Within PBEsol, GaY₂BAs₄ in Pm is found to have an electronic DOS in a window of about ±0.2 eV centered on the Fermi energy of 0.172 states/eV per atom.